Simulation summary

Task: estimate the HSE06//r2SCAN+rVV10 result for the removal of one surface atom as GeCl2(g) on Ge(100)-(2×1), with one H on each dimer atom, after adsorbing 1.6 HCl per nm² (1.28 nm² cell) (remark: not checked against measurements; a rebuilt layer, which a real surface needn't reach; an upper bound).
Answer: lowest removal energy found among the sites, with any ligands supplied by the surface 3.20 eV

Task: estimate the ωB97M-V/C-PCM//B3LYP-D4 result for H$_3$PO$_4$-assisted hydrolysis of the Si–O bond in Si(OH)F$_2$-OH in water (3 additional explicit H₂O, etchant at 1 mol L⁻¹, associative reaction path) (remark: this method missed its lab check).
Answer: largest free energy barrier at 25 °C measured from the reactants or any preceding minimum 47.9 kJ/mol and log10 of the per-bond transition state theory rate in s⁻¹ at 25 °C in 1 M etchant 4.4

Task: estimate the transition-state theory on RPBE with r2SCAN+rVV10's prefactor result for a lone Ti adatom at a square-microfaceted A step on Re(0001) (remark: the same calculation in r2SCAN+rVV10 missed its lab check on barriers).
Answer: terrace hopping rate per path at 25 °C 2.1e+10 s⁻¹ and terrace hopping rate per path at 100 °C 5.3e+10 s⁻¹

Task: estimate the HSE06 ΔSCF on r2SCAN+rVV10 geometries result for a surface O atom (bonded to Hf, and to Hf of the adsorbate; accepting an H bond from O; level with the adsorbate-free surface's top heavy atom) beside the adsorbed product of the step O-Hf(NMe2)3* + O → O-Hf(NMe2)2(NMeCH2)* + OH (earlier: Hf(NMe2)4 binds at O-H and loses NMe2 as HNMe2) on hydroxylated m-HfO$_2$($\bar{1}$11) slab with 2.3 singly coordinated and 2.3 bridge-bonded OH groups per nm² of surface (areal coverage of 0.76 per square nanometer) (remark: its lab check passed, but had no case like this; the product may have lower forms).
Answer: O 1s binding energy (referenced to the vacuum level of the adsorbate-free surface, calibrated to one measured line) 534.88 eV and O 1s relative binding energy (substrate line set to zero) -0.31 eV

Q: What does rev-vdW-DF2//r2SCAN+rVV10 give for the reaction Si-H* + AlMe3 → Si-AlMe2* + CH4 (ligand exchange on a hydrogen-ended surface) on Si(110) with all top-layer Si atoms singly H-terminated (simulation box cross-sectional area: 1.25 nm2) (remark: not checked against measurements)?
A: The reaction barrier with respect to the adsorbed initial state is 1.05 eV, the ΔE‡ relative to separated reactants is 0.58 eV, the reverse activation barrier E$_a$,r with respect to the adsorbed products is 1.41 eV and the overall barrier height including desorption, max(E$_j$ − E$_i$) over all states i and later states j is 1.05 eV.

Q: What does HSE06 on r2SCAN+rVV10 geometries give for 2H-phase MoSe$_2$ (P63/mmc) with 6.25% substitution of Cl for Se (dopant density 2.0×10²¹ cm⁻³) (no SOC, bulk layered, periodic neutral dopants at the undoped r2SCAN+rVV10 lattice constants, 3m site) (remark: not checked against measurements; another form is close in energy, and other methods may prefer it; its carriers are neither clearly free nor bound; the conduction band edge is ill-defined)?
A: The shift on doping of the fourth-lowest level into which the conduction band edge splits (majority spin) is 0.132 eV and the spectral weight of the fourth-lowest level into which the conduction band edge splits (majority spin) is 17 %.

Task: estimate the harmonic transition-state theory on r2SCAN+rVV10//rev-vdW-DF2 result for the reaction SiCl4* → SiCl3* + Cl* on Si-terminated tetragonal MoSi2(112) precovered with 6.5 Br per nm² (1.24 nm² cell) (remark: the same calculation in rev-vdW-DF2 missed its lab check on clean surfaces' barriers; the surface itself rearranges; the layer has a lower arrangement that the search missed; the layer rearranges into a higher form than its reference, and a lower one may exist; may be too fast, as any rise to the separated fragments isn't counted).
Answer: 200 °C forward rate constant, log10(k/s⁻¹) -10.0, 300 °C forward rate constant, log10(k/s⁻¹) -6.2 and 400 °C forward rate constant, log10(k/s⁻¹) -3.6

Q: What does LAK ΔSCF on r2SCAN geometries give for a Ga atom (with a share of the trapped electrons; neighbours O at 1.89, 1.92 and 1.96 Å; nearest metal Zn at 2.56 Å; 1.62 Å from the defect) at an O vacancy (charge 0; the missing O was bonded to 1 Ga and 2 Zn; nearest metals Zn at 1.3 Å, Ga at 1.6 Å, Ga at 2.8 Å, Zn at 2.9 Å and Zn at 3.4 Å) in amorphous phase of In-Ga-Zn-O with 1:3:6 cation stoichiometry (remark: not checked against measurements; a learned potential made the glass)?
A: The Ga 2p core-level shift (CLS) from the mean Ga binding energy in the pristine film is -0.54 eV.

Q: What does optB86b-vdW give for the AbC AbC-stacked ZrSSe/PtSe$_2$ heterobilayer with ZrSSe on top, ordered Se-Zr-S from the bottom (stacking order: bottom → top, anions: uppercase, in-plane lattices: strained to match) (remark: not checked against measurements)?
A: The Δφ (electrostatic potential in vacuum, above minus below) is -3.1 mV, the interlayer C-mode frequency (rigid-layer approximation) is 21.3 1/cm and the out-of-plane rigid-layer mode frequency is 31.2 1/cm.

Q: What does HSE give for N-decorated O vacancy near the interface of amorphous Al$_2$O$_3$ on amorphous InGa$_3$Zn$_2$O$_8$ (distance from interface 1 into the amorphous InGa$_3$Zn$_2$O$_8$: 0.3 Å) (remark: one site in one model; shallow levels aren't counted; the passivant doesn't stay bonded at the defect; a nearby site is lower; a lower state of another sort isn't counted; includes a wider rearrangement of the stack; a more oxidized form may be more stable; its depth differs with its charge)?
A: The stable charge state at the VBM of amorphous InGa$_3$Zn$_2$O$_8$ is 5 e.

Q: What does GGA-PBEsol give for an α-In$_2$Se$_3$-type single layer of AlGaSSe$_2$ whose five atomic planes run Se, Al, S, Ga, Se from the bottom up (switched polar state on its own relaxed lattice, vs. the polar state with its 4-fold metal below) (remark: not checked against measurements)?
A: The total energy minus that of the polar structure is -379.93 meV per 5-atom cell.

Q: What does ωB97M-V//ωB97X-D3(BJ) give for the protonolysis reaction Al(CH$_3$)ClF(g) + HF(g) → AlClF$_2$(g) + CH$_4$(g)?
A: The ratio of the Eckart tunneling-corrected to the uncorrected rate constant for the highest TS at 100 °C is 1, the ratio of the Eckart tunneling-corrected to the uncorrected rate constant for the highest TS at 200 °C is 1, the ratio of the Eckart tunneling-corrected to the uncorrected rate constant for the highest TS at 300 °C is 1 and the ratio of the Eckart tunneling-corrected to the uncorrected rate constant for the highest TS at 400 °C is 1.

Task: estimate the r2SCAN ΔSCF result for a Ni atom occupying a Ti lattice site in anatase TiO$_2$ [I4$_1$/amd] (charge 0, atom: Ti with 6 O at 1.91 to 2.01 Å, 3.0 Å from the defect) (remark: such values missed their lab check, which had only other elements; metastable, as the same atoms form a lower defect).
Answer: Ti 2p core-level shift relative to the perfect crystal -0.08 eV, Ti 2p initial-state CLS vs. defect-free bulk -0.02 eV and screening contribution to the Ti 2p binding-energy shift with respect to the pristine crystal -0.06 eV

Task: estimate the rev-vdW-DF2 result for the band of the O-H stretch of hydrogen-bonded OH bonded to Hf and Si (one mode per cell) at the reacting site after the step O-HfCl3* + H2 → O-HfHCl2* + HCl (earlier: HfCl4 binds at O-H and loses Cl as HCl) on SiO$_2$(101) (α-cristobalite, 4.9 single silanols/nm²) (computational cell 1.6 nm² in area) (remark: not checked against measurements; the product may have lower forms).
Answer: per-cell infrared absorption intensity for light polarized normal to the surface 1.0 km/mol

Q: What does HISS give for Ga vacancy near the pseudomorphic Al$_{0.5}$Ga$_{0.5}$N/GaN(0001) interface (1.0 Å into the Al0.5Ga0.5N from interface 2, the N face, (000-1), of GaN against Al0.5Ga0.5N, at a site bonded to 4 N, Fermi level at the VBM of GaN, against α-Ga) (remark: one site in one model; the defect moves or rebonds away from this site; a hybrid's energy for a metal is a doubtful reference; not checked against measurements)?
A: The defect formation energy in charge state +4 is 5.16 eV, the defect formation energy in charge state +3 is 5.53 eV and the defect formation energy in charge state +2 is 6.78 eV.

Task: estimate the optB88-vdW//rev-vdW-DF2 result for Al(MeCp)Cl2 adsorbed on Al-terminated D023-ZrAl3(110) (remark: the same calculation in rev-vdW-DF2 missed its lab check).
Answer: E$_{ad}$ (negative = bound) -2.39 eV and formation energy taking Al(s), CH$_4$(g), HCl(g) and H$_2$(g) as the reference states 1.48 eV

Task: estimate the rev-vdW-DF2 result for a 4-layer stack of GaS in AbbA CaaC BccB CbbC stacking (sites lettered from the bottom, anions in capitals) (remark: not checked against measurements).
Answer: mean electrostatic potential at the atomic positions in layer 2 referenced to that in layer 1 (bottom layer counted first) 23.4 mV, mean electrostatic potential at the atomic positions in layer 3 referenced to that in layer 2 (bottom layer counted first) 16.8 mV and mean electrostatic potential at the atomic positions in layer 4 referenced to that in layer 3 (bottom layer counted first) -7.1 mV

Task: estimate the RPBE ΔSCF on r2SCAN+rVV10 geometries result for a surface Ir atom (bonded to 9 Ir, and to N of the adsorbate; 0.1 Å above the adsorbate-free surface's top heavy atom) beside intact adsorbed tBuNH2 on clean (111) surface of iridium (areal coverage of 0.98 per square nanometer) (remark: its lab check passed, but had no case like this).
Answer: Ir 4f7/2 core-level binding energy (CLBE, Fermi-level reference, aligned to one measured peak) 60.66 eV and Ir 4f7/2 relative binding energy (substrate line set to zero) -0.15 eV

Q: What does binary-encounter-Bethe (BEB) theory on G0W0 levels//ωB97X-D3(BJ) give for gaseous Si(OMe)3(O2CH) (name: (formato)trimethoxysilane) (remark: not checked against measurements)?
A: The k$_{ion}$ (Maxwellian electrons, k$_{BT}$ = 2 eV) is 2.5e-16 m³/s, the k$_{ion}$ (Maxwellian electrons, k$_{BT}$ = 3 eV) is 2.6e-15 m³/s, the k$_{ion}$ (Maxwellian electrons, k$_{BT}$ = 5 eV) is 2e-14 m³/s and the k$_{ion}$ (Maxwellian electrons, k$_{BT}$ = 10 eV) is 1.2e-13 m³/s.

Task: estimate the ωB97X-D3(BJ) result for gaseous MgCp(NHtBu)⁺ (doublet, cation of: (tert-butylamido)(cyclopentadienyl)magnesium).
Answer: vibrational zero-point energy 6.048 eV

Task: estimate the r²SCAN result for a Ga atom (bonded to 5 O; 3.84 Å from the defect) at an O vacancy with one H 2.6 Å away (charge -1; as H on metal; the missing O was bonded to 1 In, 1 Ga and 2 Zn; the metals nearest to the vacant site are Ga at 1.6 Å, In at 1.7 Å, Zn at 2.2 Å, Zn at 2.3 Å and Zn at 3.6 Å) in amorphous phase of In-Ga-Zn-O with 2:1:1 cation stoichiometry (remark: such values missed their lab check; a learned potential made the glass; metals trap two of the electrons, and in HSE06 such forms are almost never as stable as charge +1; the sign means little, as η is near 1).
Answer: ⁷¹Ga quadrupolar coupling constant C_Q 12.2 MHz and asymmetry parameter η of the electric field gradient tensor 0.95

Task: estimate the r2SCAN+rVV10 result for the reaction SiH4(g) + Cl* → SiH3* + HCl(g) (exchange with a surface group; the two bonds swap partners) at a surface Sn atom next to Ge on Ge(001)-(2×1)-Cl surface (slab model with a 2.56 nm² lateral cell) (remark: not checked against measurements).
Answer: adsorption energy prior to reaction, negative for binding -0.18 eV, ΔE$_{rxn}$ from the separated reactants to the separated products 0.23 eV, pre-desorption reaction energy, from separated reactants to adsorbed products 0.10 eV and energy of desorption of the gaseous product 0.13 eV

Task: estimate the RPBE//rev-vdW-DF2 result for the reaction AlH3(N(CH3)3)* → AlH2(N(CH3)3)* + H* on Al-terminated γ-TiAl(110) precovered with 7.3 Br per nm² (1.37 nm² cell) (remark: the layer has a lower arrangement that the search missed; the surface itself rearranges; counts from the reactant's rearranged layer; the top may be too high, as its layer is in a higher form than the reactant's; may include a further rebuilding of the surface; it binds differently on the clean surface).
Answer: ΔE$_a$,app (covered − clean), with gas-phase reference states 0.25 eV

Task: estimate the PBEsol ΔSCF on r2SCAN geometries result for a defect pair of a Si atom occupying an Y lattice site and a Zr atom occupying an Y lattice site in bixbyite Y$_2$O$_3$ (charge 0, on the Y site with 6 O at 2.25 to 2.33 Å, atom: Si with 3 O at 1.70 to 1.71 Å and 3 Y at 2.91 to 3.02 Å, part of the defect) (remark: such values missed their lab check; the frozen core may make Si's shifts 10 to 20% too large).
Answer: Si 2p core-level binding energy shift relative to substitutional Si on the Y site in charge state +1 -1.47 eV

Task: estimate the HSE06 ΔSCF on r2SCAN+rVV10 geometries result for a C atom (bonded to 3 H and C; one of 5 alike) of intact adsorbed Ta(OEt)5 on hydroxylated α-Al$_2$O$_3$(0001) (15.3 bridging OH/nm²) (areal coverage of 0.73 per square nanometer) (remark: its lab check passed, but had no case like this).
Answer: C 1s binding energy (referenced to the vacuum level of the adsorbate-free surface, calibrated to one measured line) 289.47 eV

Q: What does HSE06 ΔSCF on r2SCAN+rVV10 geometries give for a surface O atom (bonded to Ga, and to Si of the adsorbate; level with the adsorbate-free surface's top heavy atom) beside the adsorbed product of the step O-H* + Si2Cl6 → O-Si(SiCl3)Cl2* + HCl (SiCl3 = trichlorosilyl) on (110) surface of GaAs with one OH group bound to each outermost gallium atom and one hydrogen atom to each outermost arsenic atom (areal coverage of 0.74 per square nanometer) (remark: its lab check passed, but had no case like this; the surface is metastable, as it has a lower form; the product may have lower forms)?
A: The O 1s binding energy (referenced to the vacuum level of the adsorbate-free surface, calibrated to one measured line) is 535.90 eV.

Task: estimate the r2SCAN+rVV10//rev-vdW-DF2 result for the reaction Al(EtCp)(CH3)2* → Al(EtCp)(CH3)* + CH3* on Al-terminated Ni2Al3(10-11) (remark: the same calculation in rev-vdW-DF2 missed its lab check; the saddle has no imaginary mode on a rigid slab; the saddle is mainly another motion than the bond's breaking; further bonds break past the saddle).
Answer: TS energy vs. gas-phase reactant -1.88 eV

Task: estimate the PBE0-D3(BJ)/SMD//B3LYP-D4 result for the aqueous reaction of water with the SiO$_2$ model cluster SiF$_3$-OSi(OH)$_3$ that breaks the Si–O bond (no added explicit waters, c(etchant) = 1 mol dm⁻³, via an associative pathway) (remark: this method missed its lab check).
Answer: product-complex free energy at 25 °C, referenced to the free reactants 19.8 kJ/mol

Q: What does r2SCAN ΔSCF on r2SCAN+rVV10 geometries give for a Cl atom (bonded to W) of intact adsorbed WCl5 on clean (001)-oriented C54 TiSi$_2$ surface (areal coverage of 0.64 per square nanometer) (remark: not checked against measurements; the thin slab distorts; the surface is metastable, as it has a lower form; at best metastable, as a reacted form is lower)?
A: The Cl 2p3/2 BE shift, initial-state part (adsorbate-free surface WF added, reference: Cl bonded to H in gas-phase HCl) is -2.71 eV.

Task: estimate the RPBE on r2SCAN geometries result for vacancy-mediated Rh diffusion in V$_2$N [P$\bar{3}$1m] (at a V lattice site with a paired V vacancy, rich limits bounded by the pure elements or by spontaneously forming vacancies, no competing compounds included) (remark: the same calculation in r2SCAN missed its lab check; diffusion in real samples may be far faster).
Answer: activation energy for diffusion including vacancy formation in the vanadium-rich limit 4.66 eV and activation energy for diffusion including vacancy formation in the nitrogen-rich limit 3.39 eV

Q: What does r2SCAN+rVV10 give for the band of the C-H stretch of CH3 bonded to N (mixed with the antisymmetric C-H stretch of CH3 bonded to N; the 2nd highest in wavenumber of 3 such; one mode per cell) at the reacting site after the step O-H* + Hf(NMe2)4 → O-Hf(NMe2)3* + HNMe2 on AlN(10-10), with one OH on each top Al and one H on each top N (0.9 nm² cell) (remark: not checked against measurements; noisy force constants; the product may have lower forms)?
A: The per-cell infrared absorption intensity for light polarized normal to the surface is 57 km/mol.

Task: estimate the rev-vdW-DF2 result for an ordered monolayer of the carboxylic acid C12H22O2 (R-COOH → RCOO* + H*, R = undec-10-enyl, H* on a surface anion) on uncoated GaN(10$\bar{1}$0) substrate (molecules packed at 3.04 per nm², 1 to a cell) (remark: not checked against measurements).
Answer: reaction energy per molecule relative to the uncoated surface and gas-phase molecules (negative = favorable) -4.18 eV and SAM formation energy per area vs the unfunctionalized surface and gas-phase precursor (favorable when negative) -12.7 eV/nm²